{"compound": "2H-AlN", "system": "pair made of a Ca-on-Al substitution and a Zn-on-Al substitution (Ca(Al)–Zn(Al)), charge +1, spin 3/2, about Cs symmetry, nucleus: Al with 4 N at 1.86 to 1.90 Å, 1.9 Å from the atom with the most spin, mean of 2 alike, the lower in isotropic coupling's size of 2 such", "method": "DD-PBE0 on HSE06 geometries", "remark": "a state with opposed spins is lower; the ground state is unsure", "quadrupole coupling eQVzz/h of ²⁷Al [MHz]": 6.59, "net spin on the atom (in its Voronoi cell) [electrons]": -0.004}